First-principles data

- otherwise H-passivated Si(001)-2×1 surface with rebonded SB steps, reaction SiH2Cl2(g) → SiH2Cl* + Cl* (dissociative adsorption) at the two atoms of the upper terrace's last dimer (bare Si and bare Si), 4.73 nm² surface cell: RPBE//r2SCAN+rVV10 (remark: r2SCAN+rVV10 missed its lab check on barriers) activation barrier (from the adsorbed state) 0.05 eV, transition-state energy (relative to the separated reactants) 0.17 eV, reverse barrier 1.85 eV, overall barrier (largest rise from any state to a later one) 0.17 eV
- InGaZnO₄ in the amorphous state, In atom (with a share of the trapped electrons; neighbours O at 2.09, 2.18, 2.28 and 2.44 Å; nearest metal Zn at 2.54 Å; 4.86 Å from the defect) at an O vacancy holding one H (charge -1; as H on metal; the missing O was bonded to 1 Ga and 3 Zn; nearest metals Zn at 1.8 Å, Zn at 1.9 Å, Zn at 2.0 Å, Ga at 3.0 Å and In at 3.3 Å): r²SCAN (remark: such values missed their lab check, which had only other elements; a learned potential made the glass; it may ionize in a larger cell; metals trap two of the electrons, and in HSE06 such forms are almost never as stable as charge +1) quadrupole coupling C_Q of ¹¹⁵In -295 MHz, field-gradient asymmetry η 0.81
- 5-layer stack of MoS2 in AbA CaC BcB CaC AcA stacking, atomic planes listed from the bottom, A/B/C for anions and a/b/c for cations: HSE06 on r2SCAN+rVV10 geometries (remark: not checked against measurements) conduction band minimum relative to the vacuum above (at K) -4.270 eV, share of the conduction band minimum on layer 1 from the bottom 0.00 %, share of the conduction band minimum on layer 2 from the bottom 0.00 %, share of the conduction band minimum on layer 3 from the bottom 100 %, share of the conduction band minimum on layer 4 from the bottom 0.00 %, share of the conduction band minimum on layer 5 from the bottom 0.00 %
- amorphous TiO2 with 4.1 OH per nm², reaction O-H* + TiCl4 → O-TiCl3* + HCl at a full inhibitor layer of butanethiol (bound by BuSH + OH* → C4H9S* + H2O; 2.7 per nm²), 1.46 nm² cell, gas at 10 Pa: transition-state theory on optB88-vdW//r2SCAN+rVV10 (remark: not checked against measurements; an unconfirmed saddle; one patch of a glass that a learned potential made; the separated products may be too high; with estimated vibrations) log10 of the net rate per site in s⁻¹, ignoring competing reactions (150 °C) 3.2, log10 of the net rate per site in s⁻¹, ignoring competing reactions (250 °C) 4.2, log10 of the net rate per site in s⁻¹, ignoring competing reactions (350 °C) 4.2
- HI adsorbed on the nitrogen-terminated (10-11) face of epsilon-phase TaN: RPBE//rev-vdW-DF2 (remark: the same calculation in rev-vdW-DF2 missed its lab check; some starts fell apart, so it may be short-lived) adsorption energy (negative if bound) -0.52 eV
- Ga-adatom-stabilized clean GaN(000-1)-(2×2) surface, reaction InCH3(g) → InCH3* (adsorption of a growth species), 1.05 nm² surface cell: RPBE//r2SCAN+rVV10 (remark: not checked against measurements; a bond of the slab itself opens) adsorption energy (negative if bound) -1.90 eV
- zinc-blende GeSi in F-43m, no. 216, carbon atom occupying a silicon lattice site, ordered structure, neutral charge state: HSE distance from C to Ge (the 4 nearest Ge) 2.11 Å, stretching force constant between C and Ge (the 4 nearest Ge) 5.3 eV/Å²
- oxygen vacancy near the a-HfO₂/a-Al₂O₃ interface, 5.5 Å into the amorphous HfO2 from interface 1, total charge +2, reaction: H in the O vacancy + H on a nearby anion → the vacancy + H2: r²SCAN (remark: one path at one site in one model; the reactants have a lower arrangement; only H's modes are counted, with one too many at the saddle; not checked against measurements) zero-point correction to the forward barrier (with hydrogen) -0.091 eV, zero-point correction to the forward barrier (with deuterium) -0.064 eV, zero-point correction to the reverse barrier (with hydrogen) -0.037 eV, zero-point correction to the reverse barrier (with deuterium) -0.026 eV, zero-point correction to the reaction energy (with hydrogen) -0.054 eV, zero-point correction to the reaction energy (with deuterium) -0.038 eV